- (112)-oriented Sm₂Ru₅Ga₉ surface [I4/mmm]: r2SCAN work function 3.5 eV